First-principles data

- the gas-phase dissociative ionization e⁻ + Ga(OAc)3 → Ga(OAc)2⁺ + OAc + 2 e⁻: B2GP-PLYP-D3(BJ)//ωB97X-D3(BJ) (remark: not checked against measurements) 0 K thermochemical limit for the reaction 11.05 eV
- polar orthorhombic (Pca21) HfO2 with Ce on 25% of the cation sites, stress-free, one quasi-random Hf24Ce8O64 cell: HSE06 (remark: not checked against measurements) lattice parameter a 5.318 Å, unit-cell dimension along the b axis 5.142 Å, c-axis lattice constant 5.167 Å
- NH₂/NH₃-terminated AlN(0001), with NH₂ on 3/4 and NH₃ on 1/4 of the topmost Al atoms, tetrakis(dimethylamido)molybdenum adsorbed, surface cell area 1.00 nm²: transition-state theory on optB88-vdW//r2SCAN+rVV10 (remark: not checked against measurements; the polar slab has an unscreened field) Ea(molecular desorption, 250 °C) in the Arrhenius rate law 0.74 eV, base-10 logarithm of the rate constant for desorption of the intact molecule in s⁻¹ at 150 °C 8.5, base-10 logarithm of the rate constant for desorption of the intact molecule in s⁻¹ at 250 °C 10.3, base-10 logarithm of the rate constant for desorption of the intact molecule in s⁻¹ at 350 °C 11.4, base-10 logarithm of the rate constant for desorption of the intact molecule in s⁻¹ at 450 °C 12.2
- Mo(CH₃C(CH₂)(CH₃)N)((CH₃)₃CN)* → Mo((CH₃)₃CN)* + CH₃C(CH₂)(CH₃)N* on the Mo(110) surface: rev-vdW-DF2 (remark: this method puts whole depositions too far uphill; a ligand is bound by another atom than usual; a bond is so stretched that an adsorbate may be little more than its pieces) reaction energy for separately adsorbed reactants and products 0.12 eV